r2SCAN+U+rVV10 shifted to the HSE06 gap run on TlPbMn₂Cl₈ [#147] finished: long-wavelength limit of the optical refractive index n∞ = 2.63, high-frequency dielectric constant = 6.91, real part of the complex refractive index at 589 nm = 1.69, Δn(λ → ∞) = 0.492, optical birefringence at 589 nm = 0.246, direct absorption edge (α = 1 μm⁻¹) = 0.72 eV
r2SCAN shifted to the HSE06 gap run on TlAgCu₂F₈ [#97] finished: long-wavelength limit of the optical refractive index n∞ = 1.76, high-frequency dielectric constant = 3.09, real part of the complex refractive index at 589 nm = 1.87, Δn(λ → ∞) = 0.033, optical birefringence at 589 nm = 0.029, direct absorption edge (α = 1 μm⁻¹) = 2.61 eV
r2SCAN+rVV10 shifted to the HSE06 gap run on RbPdScCl₆ [#149] finished: long-wavelength limit of the optical refractive index n∞ = 1.78, high-frequency dielectric constant = 3.16, real part of the complex refractive index at 589 nm = 1.83, Δn(λ → ∞) = 0.043, optical birefringence at 589 nm = 0.056, Vd = 19
r2SCAN shifted to the HSE06 gap run on MgV₄S₈ [#216] finished: long-wavelength limit of the optical refractive index n∞ = 3.24, high-frequency dielectric constant = 10.5, real part of the complex refractive index at 589 nm = 4.38, direct absorption edge (α = 1 μm⁻¹) = 1.65 eV, computed optical absorption onset relative to Eg = 0.01 eV, direct absorption edge (α = 10 μm⁻¹) = 1.65 eV
r2SCAN shifted to the HSE06 gap run on LaCdAsO [#129] finished: long-wavelength limit of the optical refractive index n∞ = 3.05, high-frequency dielectric constant = 9.28, real part of the complex refractive index at 589 nm = 3.60, Δn(λ → ∞) = 0.066, optical birefringence at 589 nm = 0.258, direct absorption edge (α = 1 μm⁻¹) = 1.90 eV
r2SCAN shifted to the HSE06 gap run on ZrNiIrAl [#216] finished: long-wavelength limit of the optical refractive index n∞ = 5.70, high-frequency dielectric constant = 32.5, real part of the complex refractive index at 589 nm = 2.27, direct absorption edge (α = 1 μm⁻¹) = 1.30 eV, computed optical absorption onset relative to Eg = 0.20 eV, direct absorption edge (α = 10 μm⁻¹) = 1.42 eV
r2SCAN+rVV10 shifted to the HSE06 gap run on C₃₄H₂₄Cl₂O₆ [#2] finished: long-wavelength limit of the optical refractive index n∞ = 1.87, high-frequency dielectric constant = 3.50, real part of the complex refractive index at 589 nm = 1.96, Δn(λ → ∞) = 0.519, optical birefringence at 589 nm = 0.645, Vd = 11
r2SCAN shifted to the HSE06 gap run on AcMg₂TaN₄ [#31] finished: long-wavelength limit of the optical refractive index n∞ = 2.31, high-frequency dielectric constant = 5.35, real part of the complex refractive index at 589 nm = 2.40, Δn(λ → ∞) = 0.049, optical birefringence at 589 nm = 0.054, Vd = 21
r2SCAN shifted to the HSE06 gap run on PrZr2F11 [Ibam] finished: long-wavelength limit of the optical refractive index n∞ = 1.50, high-frequency dielectric constant = 2.24, real part of the complex refractive index at 589 nm = 1.51, Δn(λ → ∞) = 0.014, optical birefringence at 589 nm = 0.015, Vd = 79
r2SCAN+U shifted to the HSE06 gap run on MnInF₃ [#40] finished: long-wavelength limit of the optical refractive index n∞ = 1.82, high-frequency dielectric constant = 3.32, real part of the complex refractive index at 589 nm = 1.92, Δn(λ → ∞) = 0.110, optical birefringence at 589 nm = 0.165, Vd = 11
r2SCAN shifted to the HSE06 gap run on Li₂BaSe₂ [#139] finished: long-wavelength limit of the optical refractive index n∞ = 2.24, high-frequency dielectric constant = 5.02, real part of the complex refractive index at 589 nm = 2.36, Δn(λ → ∞) = 0.015, optical birefringence at 589 nm = 0.022, direct absorption edge (α = 1 μm⁻¹) = 2.94 eV
r2SCAN+rVV10 shifted to the HSE06 gap run on C₂₄H₃₀N₆O₆S₂ [#2] finished: long-wavelength limit of the optical refractive index n∞ = 1.80, high-frequency dielectric constant = 3.25, real part of the complex refractive index at 589 nm = 1.89, Δn(λ → ∞) = 0.364, optical birefringence at 589 nm = 0.475, Vd = 8.5
r2SCAN+rVV10 shifted to the HSE06 gap run on Fr₂NaYCl₆ [#225] finished: long-wavelength limit of the optical refractive index n∞ = 1.70, high-frequency dielectric constant = 2.89, real part of the complex refractive index at 589 nm = 1.72, Vd = 46, direct absorption edge (α = 1 μm⁻¹) = 6.67 eV, computed optical absorption onset relative to Eg = 0.14 eV
r2SCAN+rVV10 shifted to the HSE06 gap run on C₁₈H₁₅Cl₃O₂ [#2] finished: long-wavelength limit of the optical refractive index n∞ = 1.86, high-frequency dielectric constant = 3.48, real part of the complex refractive index at 589 nm = 1.97, Δn(λ → ∞) = 0.484, optical birefringence at 589 nm = 0.610, Vd = 9.1
r2SCAN+rVV10 shifted to the HSE06 gap run on C8H24Cl2CuN4O8 [P-1] finished: long-wavelength limit of the optical refractive index n∞ = 1.57, high-frequency dielectric constant = 2.48, real part of the complex refractive index at 589 nm = 1.59, Δn(λ → ∞) = 0.042, optical birefringence at 589 nm = 0.049, Vd = 69
r2SCAN shifted to the HSE06 gap run on PrPS [Pnma] finished: long-wavelength limit of the optical refractive index n∞ = 3.07, high-frequency dielectric constant = 9.43, real part of the complex refractive index at 589 nm = 3.37, Δn(λ → ∞) = 0.150, optical birefringence at 589 nm = 0.507, direct absorption edge (α = 1 μm⁻¹) = 1.43 eV
r2SCAN+U shifted to the HSE06 gap run on NiSb(PO4)2 [P21/m] finished: long-wavelength limit of the optical refractive index n∞ = 2.70, high-frequency dielectric constant = 7.28, Δn(λ → ∞) = 1.696, optical birefringence at 589 nm = 1.771, direct absorption edge (α = 1 μm⁻¹) = 1.10 eV, computed optical absorption onset relative to Eg = 0.05 eV
r2SCAN+rVV10 shifted to the HSE06 gap run on C₁₁H₁₅LaO₁₀ [#2] finished: long-wavelength limit of the optical refractive index n∞ = 1.68, high-frequency dielectric constant = 2.83, real part of the complex refractive index at 589 nm = 1.72, Δn(λ → ∞) = 0.180, optical birefringence at 589 nm = 0.204, Vd = 28
r2SCAN shifted to the HSE06 gap run on Li₂PbCuF₈ [#65] finished: long-wavelength limit of the optical refractive index n∞ = 1.54, high-frequency dielectric constant = 2.38, real part of the complex refractive index at 589 nm = 1.56, Δn(λ → ∞) = 0.084, optical birefringence at 589 nm = 0.091, Vd = 43
r2SCAN+rVV10 shifted to the HSE06 gap run on ordered Rb₀.₅Na₁.₅AuSb [#6] finished: long-wavelength limit of the optical refractive index n∞ = 3.31, high-frequency dielectric constant = 10.9, real part of the complex refractive index at 589 nm = 3.88, Δn(λ → ∞) = 1.203, optical birefringence at 589 nm = 2.574, direct absorption edge (α = 1 μm⁻¹) = 1.22 eV
r2SCAN+rVV10 shifted to the HSE06 gap run on C₁₃H₁₉ClO₄ [#4] finished: long-wavelength limit of the optical refractive index n∞ = 1.61, high-frequency dielectric constant = 2.59, real part of the complex refractive index at 589 nm = 1.62, Δn(λ → ∞) = 0.058, optical birefringence at 589 nm = 0.065, Vd = 58
r2SCAN+rVV10 shifted to the HSE06 gap run on Ra2US6 [P42/nmc] finished: long-wavelength limit of the optical refractive index n∞ = 2.32, high-frequency dielectric constant = 5.39, real part of the complex refractive index at 589 nm = 2.50, Δn(λ → ∞) = 0.142, optical birefringence at 589 nm = 0.275, direct absorption edge (α = 1 μm⁻¹) = 2.39 eV
r2SCAN+rVV10 shifted to the HSE06 gap run on K4BiPu3S8 [R-3m] finished: long-wavelength limit of the optical refractive index n∞ = 2.26, high-frequency dielectric constant = 5.09, real part of the complex refractive index at 589 nm = 2.39, Δn(λ → ∞) = 0.227, optical birefringence at 589 nm = 0.318, direct absorption edge (α = 1 μm⁻¹) = 2.61 eV
r2SCAN+rVV10 shifted to the HSE06 gap run on C₁₃H₂₁BrN₂O [#2] finished: long-wavelength limit of the optical refractive index n∞ = 1.70, high-frequency dielectric constant = 2.90, real part of the complex refractive index at 589 nm = 1.74, Δn(λ → ∞) = 0.224, optical birefringence at 589 nm = 0.254, Vd = 28